Computed values

* monoclinic Na2BiScS4 (sodium bismuth scandium sulfide) (P2/m): r2SCAN shifted to the HSE06 gap+SOC refractive index at 589 nm nearly normal to the ab plane 2.60, refractive index along the b axis at 589 nm 2.97, index of refraction at 589 nm along a principal axis tilted 4° from a 3.08
* triclinic CsPuBr5 (cesium plutonium bromide) (P-1): r2SCAN+rVV10 shifted to the HSE06 gap index of refraction at 589 nm along a principal axis tilted 41° from a 2.11, n (λ = 589 nm, E at 41° to c) 2.14, index of refraction at 589 nm along a principal axis tilted 6° from b 2.32
* trigonal AsPoBr (P3m1): r2SCAN+rVV10 shifted to the HSE06 gap ordinary index no at 589 nm (E ⊥ c) 5.49, c-axis refractive index at 589 nm 4.79
* monoclinic Na2Si3P3 (C2/m): r2SCAN shifted to the HSE06 gap n (λ = 589 nm, E at 31° to c) 2.98, index of refraction at 589 nm along a principal axis tilted 35° from a 3.11, refractive index along the b axis at 589 nm 3.35
* C10H10ClNO4 (P21/m): r2SCAN+rVV10 shifted to the HSE06 gap index of refraction at 589 nm along a principal axis tilted 26° from a 1.51, n (λ = 589 nm, E at 27° to c) 1.88, refractive index along the b axis at 589 nm 1.96
* monoclinic LiSr2RuN4 (lithium strontium ruthenium nitride) (P2_1/m): r2SCAN shifted to the HSE06 gap refractive index along the b axis at 589 nm 1.45, n (λ = 589 nm, E at 8° to c) 2.45, refractive index n for 589 nm light polarised nearly normal to the b–c plane 2.74
* Mg2Ga2Te5 (P-3m1): r2SCAN+rVV10 shifted to the HSE06 gap ordinary index no at 589 nm (E ⊥ c) 3.13, c-axis refractive index at 589 nm 3.86
* T-La2CuO4 (I4/mmm): r2SCAN shifted to the HSE06 gap ordinary index no at 589 nm (E ⊥ c) 2.44, c-axis refractive index at 589 nm 2.13
* Fe10O9F11 (P1): r2SCAN+U shifted to the HSE06 gap index of refraction at 589 nm along a principal axis tilted 32° from a 1.99, refractive index at 589 nm nearly normal to the ab plane 2.16, index of refraction at 589 nm along a principal axis tilted 34° from b 2.18
* rhombohedral Sr4N2IBr (R-3m): r2SCAN+rVV10 shifted to the HSE06 gap ordinary index no at 589 nm (E ⊥ c) 2.27, c-axis refractive index at 589 nm 2.32
* monoclinic Tl3In2Br5 (thallium indium bromide) (C2/m): r2SCAN+rVV10 shifted to the HSE06 gap n (λ = 589 nm, E at 9° to c) 2.58, refractive index n for 589 nm light polarised nearly normal to the b–c plane 2.59, refractive index along the b axis at 589 nm 2.60
* monoclinic IrBrCl2 (Cm): r2SCAN+rVV10 shifted to the HSE06 gap n (λ = 589 nm, E at 5° to c) 2.17, refractive index along the b axis at 589 nm 2.40, refractive index n for 589 nm light polarised nearly normal to the b–c plane 2.44
* NH4LiPO3F (P21/c): r2SCAN+rVV10 shifted to the HSE06 gap n (λ = 589 nm, E at 18° to c) 1.51, refractive index along the b axis at 589 nm 1.54, index of refraction at 589 nm along a principal axis tilted 16° from a 1.54
* trigonal Cr3SCl7 (P3m1): r2SCAN+U+rVV10 shifted to the HSE06 gap ordinary index no at 589 nm (E ⊥ c) 2.25, c-axis refractive index at 589 nm 2.10
* rhombohedral Ba3CdIrO6 (barium cadmium iridium oxide) (R-3c): r2SCAN shifted to the HSE06 gap ordinary index no at 589 nm (E ⊥ c) 1.96, c-axis refractive index at 589 nm 0.35
* Na2Cd3(P2O7)2 (P-1): r2SCAN shifted to the HSE06 gap index of refraction at 589 nm along a principal axis tilted 45° from b 1.67, index of refraction at 589 nm along a principal axis tilted 30° from a 1.68, n (λ = 589 nm, E at 35° to c) 1.69